Mn₅Al₃ (Im-3m, #229) by r2SCAN+rVV10 -> N(E) within ~0.2 eV of EF 0.650 states/eV per atom, spin polarization near the Fermi level -33.16 %, maximum spin magnetic moment on a single atom 3.505 μ_B
ZrMoS₄ (Pm, #6) by HSE06+D3(BJ) -> N(E) within ~0.2 eV of EF 0.185 states/eV per atom, Hill shear modulus 26.17 GPa, modulus of elasticity (Hill average) 68.15 GPa, VRH Poisson's ratio 0.302
Ga3BAsSb2P (Pm) by r2SCAN+SOC -> N(E) within ~0.2 eV of EF 0.038 states/eV per atom
HfZrTiSe6 (P312), at 0.5 GPa by vdW-DF-cx -> N(E) within ~0.2 eV of EF 0.197 states/eV per atom
HfPdCuSn (F-43m, #216) by HSE06 -> N(E) within ~0.2 eV of EF 0.285 states/eV per atom, average Fermi velocity 8.258 10⁵ m/s, Hill shear modulus 37.02 GPa, modulus of elasticity (Hill average) 102.3 GPa, elastic constant C11 164.2 GPa, elastic constant C12 135.3 GPa
HfAg₂Au (I4/mmm, #139), in the TiAg₂Au lattice by optB88-vdW -> N(E) within ~0.2 eV of EF 0.509 states/eV per atom, average Fermi velocity 4.637 10⁵ m/s
Sr₂NiCu (R3m, #160) by optB88-vdW -> N(E) within ~0.2 eV of EF 0.695 states/eV per atom
V₅Ga (Cmmm, #65) by optB86b-vdW -> N(E) within ~0.2 eV of EF 1.037 states/eV per atom
ZrTi₂Al₄ (I4/mmm, #139) by WC -> N(E) within ~0.2 eV of EF 0.772 states/eV per atom
InTl₂ (I4/mmm, #139) by r²SCAN -> N(E) within ~0.2 eV of EF 0.433 states/eV per atom, average Fermi velocity 9.508 10⁵ m/s
MgYPdRh (F-43m), on the lattice of MgYPdAg by MS2 -> N(E) within ~0.2 eV of EF 0.498 states/eV per atom, average Fermi velocity 4.503 10⁵ m/s
Zr₂Zn₂Sn (Cmmm, #65) by PBEsol -> N(E) within ~0.2 eV of EF 0.460 states/eV per atom, Hill shear modulus 60.10 GPa, modulus of elasticity (Hill average) 153.7 GPa, polarization-averaged intraband plasma energy 3.054 eV, direction-averaged ρλ 21.86 10⁻¹⁶ Ω m², VRH Poisson's ratio 0.279
Ti2CdN (Cmcm) by optB88-vdW -> N(E) within ~0.2 eV of EF 0.756 states/eV per atom
LaGaSiN (P4/nmm) by PBEsol -> N(E) within ~0.2 eV of EF 0.428 states/eV per atom
ordered Mg₀.₄Zn₀.₆Te (I4/mmm, #139) by HSE06 -> N(E) within ~0.2 eV of EF 0.253 states/eV per atom
YVN₂ (R-3m, #166) by LDA -> N(E) within ~0.2 eV of EF 0.516 states/eV per atom, average Fermi velocity 2.842 10⁵ m/s, polarization-averaged intraband plasma energy 3.412 eV, ab-plane unscreened plasma frequency 3.585 eV, c-axis unscreened plasma energy 3.037 eV, direction-averaged ρλ 13.57 10⁻¹⁶ Ω m²